| Compound | Symmetry | Theory | Crystallographic density D_x [g/cm3] | Cohesive energy [eV atom⁻¹] | Fermi-level density of states [per eV per atom] |
|---|---|---|---|---|---|
| Mo3N4 | Pbcn | DFT-r2SCAN | 7.51 | 5.71 | 0.013 |